{"formula": "bare AlN(10-10)", "case": "surface N atom (bonded to 3 Al, and to Al of the adsorbate; 0.2 Å above the adsorbate-free surface's top heavy atom; one of 2 alike) beside reacted AlMe2Cl (split into CH3AlCl (on Al and N) and CH3 (on Al)), coverage 1.08 per nm²", "xc": "r2SCAN+rVV10", "remark": "other products may be lower", "minimum N–Al bond length [Å]": 1.88, "N-Al bond length (max) [Å]": 1.97, "distance from surface N to the bonded Al atom of the adsorbate [Å]": 1.96}